Formula; Symmetry; System; Theory; Calculated band gap [eV]
Sr2SnTiO6; No. 225; uniaxially strained by -1.2% along [110]; rev-vdW-DF2; 3.13